Computed values

BEEF-vdW predicts that neutral boron in an interstitial position (Bᵢ) in In₅FeY [P4/mmm] (calculated in a cell of 28 atoms) has a N(E) within ~0.4 eV of E_F of 0.482 states/eV per atom, a DOS spin polarization near E_F of -3.18 %, a total magnetic moment per cell of 0.139 μ_B and a largest on-site spin moment of 1.961 μ_B.
r²SCAN predicts that a carbon atom occupying a nitrogen lattice site (C_N) (next to 6 Hf) in TiZrHf₂N₄ [P3m1] (1/16 substitution) has a N(E) within ~0.4 eV of E_F of 0.272 states/eV per atom.
r²SCAN+SOC gives neutral nitrogen in an interstitial position (Nᵢ) in Ga₂Sc₆O [Fm3̄m] (calculated in a cell of 36 atoms) a N(E) within ~0.4 eV of E_F of 0.866 states/eV per atom.
PBEsol gives Li substituting for Co in Co2FeAl [Fm-3m] (6.25% Li) a N(E) within ~0.4 eV of E_F of 0.471 states/eV per atom, a DOS spin polarization near E_F of -10.27 %, a total magnetic moment per cell of 37.7 μ_B and a largest on-site spin moment of 2.681 μ_B.
rev-vdW-DF2 gives PdLaSi₂ [Cmcm] a N(E) within ~0.4 eV of E_F of 0.391 states/eV per atom.
optB88-vdW predicts that Pd4AuCu3 [P4/mmm] has a N(E) within ~0.4 eV of E_F of 0.831 states/eV per atom.
AM05 predicts that an yttrium atom occupying a calcium lattice site (Y_Ca) in Mg₉Ca₂Sr [R3̄m] (1/8 substitution) has a N(E) within ~0.4 eV of E_F of 0.628 states/eV per atom.
HSE06 gives a neutral missing tin atom (v_Sn) (next to 6 Cu and 2 Ni) in SnNiCuAg [R3̄m] (calculated in a cell of 32 atoms) a N(E) within ~0.4 eV of E_F of 0.294 states/eV per atom.
OFR2 predicts that InZn₂₃Ru₄ [Cmmm] has a N(E) within ~0.4 eV of E_F of 0.370 states/eV per atom.
r²SCAN predicts that WTi₂ [I4/mmm] has a N(E) within ~0.4 eV of E_F of 1.457 states/eV per atom.
r²SCAN predicts that Cr substituting for Mo in BaMoF6 [R-3] (1 in 4) has a N(E) within ~0.4 eV of E_F of 0.383 states/eV per atom, a DOS spin polarization near E_F of 100 %, a total magnetic moment per cell of 8 μ_B and a largest on-site spin moment of 2.363 μ_B.
PBEsol predicts that Au substituting for Ni in Ta3Ni [Pm-3n] (1 in 8) has a N(E) within ~0.4 eV of E_F of 1.040 states/eV per atom.